Calculated properties

Task: estimate the HSE06 (relaxed in HSE06) + transition-state theory with r²SCAN prefactors result for H interstitial in an amorphous Ga-Zn mixed oxide (Ga:Zn = 5:1 by moles of metal) (174-atom sample no. 6) (remark: a learned potential made the glass; the activation energy is too high, to judge by measurements).
Answer: log D (base 10, D in cm²/s) at 100 °C with E_F pinned at the CBM and trapping in the -1 charge state -24.3, log D (base 10, D in cm²/s) at 200 °C with E_F pinned at the CBM and trapping in the -1 charge state -19.4 and log D (base 10, D in cm²/s) at 300 °C with E_F pinned at the CBM and trapping in the -1 charge state -16.1

Q: What does r²SCAN on HSE06 geometries give for Mg on Al's site next to Y on Al's site in wurtzite AlN (P63mc) (charge 0, spin 1/2, about Cs symmetry, nucleus: N with 2 Al at 1.87 to 1.88 Å, 1 Mg at 2.12 Å and 1 Y at 2.17 Å, with the most spin) (remark: in a test radical the isotropic part was over 25% off the all-electron value)?
A: The ¹⁴N isotropic hyperfine coupling constant is 39.0 MHz and the axial part b of the ¹⁴N hyperfine interaction (A∥ = a_iso + 2b) is 30.4 MHz.

Task: estimate the ωB97M-V/SMD//B3LYP-D4 result for Si–O bond cleavage in Si(OH)₂F-OSiH₃ (SiO₂ cluster model) by HF with H₃PO₄ in aqueous solution (3 further explicit waters, etchant at 1 mol/L, its parts already together, associative path) (remark: this method missed its lab check).
Answer: free energy of the product complex with respect to the isolated reactants at 25 °C 19.3 kJ mol⁻¹

Task: estimate the rev-vdW-DF2 result for Sc substituting for one Ir atom 4.6 Å beneath the stepped Ir(211) surface (remark: this method missed its lab check on pure metals).
Answer: substitutional energy of Sc at the Ir site (μ_Sc and μ_Ir from the pure solids) -1.98 eV